Computed values

diamond (C), (Ge_C + C_i) complex, charge -2, Cs symmetry, further mode above the host's phonon bands: the highest of 3 calculated, largest on a C with 3 C and 1 Ge as neighbours by r2SCAN (remark: the defect has a further local mode, which wasn't calculated) => harm. freq. 2017 cm-1
(01-12) surface of InF3, ligand transfer F* + Ga(NMe2)3 → NMe2* + GaF(NMe2)2, which hands NMe2 to a top In atom (originally bonded to 6 F), A = 1.17 nm² per surface cell by RPBE//r2SCAN+rVV10 (remark: r2SCAN+rVV10 missed its lab check on barriers; a higher saddle may lie on the way; a lower path may exist; the saddle may be that of another motion) => forward activation barrier starting from the adsorbed reactant 1.24 eV, TS energy relative to separated reactants 0.23 eV